DFT results

When a C atom (in C6H16NSi; bonded to 3 H and C; one of 4 alike) of reacted SiH3(NiPr2) (split into C6H16NSi (on Al and O) and H (on Al)) on bare α-Al2O3(0001) (coverage 0.73 per nm²) is calculated with HSE06 ΔSCF on r2SCAN+rVV10 geometries (remark: its lab check passed, but had no case like this; other products may be lower), the core-level C 1s binding energy (from the vacuum level of the adsorbate-free surface, calibrated to one measured line) is 289.99 eV.
When tetraisopropoxohafnium adsorbed on a full inhibitor layer of acetic acid (bound by AcOH + OH* → C2H3O2* + H2O; 3.4 per nm²), less one molecule per cell, on amorphous SiO₂ with 4.1×10¹⁴ OH/cm² (1.45 nm² cell) is calculated with ωB97M-V//r2SCAN+rVV10 (remark: not checked against measurements; one patch of a glass that a learned potential made; the slab has a lower form), the molecular adsorption energy (negative if bound) is -1.90 eV.
When W on Hf's site in monoclinic HfO2 (P21/c) (net spin 2 μB at charge -2 and 1 μB at charge -3, in a metastable form at charge -3) is calculated with r2SCAN (remark: one charge is never the lowest (negative U); the same atoms are lower as another defect; one charge would lose its carrier to a band), the mass-weighted displacement ΔQ between the charge states (-2/-3) is 7.08 amu^½ Å and the largest displacement of an atom between the charge states (-2/-3) is 0.89 Å.
When the gas-phase dissociation ZrCl3(OtBu)⁺ → ZrCl2(OtBu)⁺ + Cl is calculated with ωB97M-V//ωB97X-D3(BJ) (remark: not checked against measurements), the dissociation energy at 0 K is 2.03 eV.
We ran r2SCAN-D4//ωB97X-D3(BJ) on the EI fragmentation RuCl₃(NH₂) + e⁻ → [NH₂]⁺ + RuCl₃ + 2e⁻ (gas phase) (remark: not checked against measurements) and found that its thermochemical threshold energy at 0 K is 13.47 eV.
When an O atom (bonded to 1 In and 3 Zn; 2.69 Å from the defect) at an O vacancy holding one H (charge +1; as H on metal; the missing O was bonded to 1 In, 1 Ga and 1 Zn; nearest metals Ga at 1.6 Å, Zn at 2.1 Å, In at 2.5 Å, Zn at 3.0 Å and In at 3.6 Å) in amorphous InGaZnO₄ with a low mass density of 5.24 g cm⁻³ is calculated with r2SCAN (remark: not checked against measurements; a learned potential made the glass; without the cell's charged background, about 0.2 eV higher per unit of positive charge; with the core hole its sign may differ), the initial-state O 1s binding-energy shift (relative to its element's mean in the defect-free film) is 0.40 eV and the initial-state O 1s binding-energy shift (relative to the same atom without the defect) is 0.13 eV.
We ran ωB97M-V//ωB97X-D3(BJ) on Cl⁻ formation from gaseous TiH₃Cl by electron-induced ion-pair dissociation, leaving a rearranged TiH₃⁺ fragment (remark: not checked against measurements; unsure, as CCSD(T) disagrees) and found that its thermochemical threshold energy at 0 K is 7.81 eV.
We ran CCSD(T)//ωB97X-D3(BJ) on the metathesis reaction Ti(CH₃)Cl₃ + AlH₃ → TiHCl₃ + AlH₂(CH₃) in the gas phase (remark: not checked against measurements) and found that its reaction enthalpy at 298 K is 18.2 kJ/mol.
We ran ωB97M-V/SMD//B3LYP-D4 with no outer waters on [Sn(C₅H₇O₂)(H₂O)₂]⁺ dissolved in water (distorted seesaw, singlet, ligand bound by 2 carbonyl O; ligand, in any protonation state: acetylacetonate) and found that its Wiberg bond order from Sn to the ligand's carbonyl O is 0.46 and its Wiberg bond order from Sn to water is 0.23.
When the band of the bend of NH bonded to two Si (one mode per cell) at the reacting site after the step N-H* + Hf(OMe)4 → N-Hf(OMe)3* + MeOH on β-phase Si₃N₄ (0001) surface with areal densities of 6.0 NH₂/nm² and 6.0 NH/nm² (1.5 nm² cell) is calculated with PBEsol (remark: not checked against measurements; the product may have lower forms; rough, from few k-points), the infrared intensity (per cell, summed over both in-plane directions) is 160 km/mol.
When indium-doped wurtzite AlN (41.7% of cation sites) (stress-free, one quasi-random Al28In20N48 cell) is calculated with HSE06 (remark: not checked against measurements), the lattice constant a is 3.278 Å and the lattice constant c is 5.283 Å.
When (Ca, Si)-codoped w-AlN with Ca on 16.7% and Si on 16.7% of cation sites ((0001) film at -2% biaxial strain, one quasi-random Al32Ca8Si8N48 cell) is calculated with r2SCAN (remark: not checked against measurements), the static permittivity perpendicular to c (at fixed strain) is 8.76 and the static permittivity along c (at fixed strain) is 11.78.